Calculations on Pd2GeBi in Cm ([100] axis strained uniaxially by -0.5%) with PW91 yield a calculated band gap of 0.00 eV.